Calculated properties

Formula & System & Theory & Summed Bader charge over the original adsorbate atoms [e] & Δφ upon adsorption [eV] \\
\hline
O$_{3}$ on bare WC(0001) (W termination) & coverage 1.14 per nm², reacted: split into 3 × O (on W), 2 O-O bonds opened & r²SCAN+rVV10 & -3.40 & 0.29 \\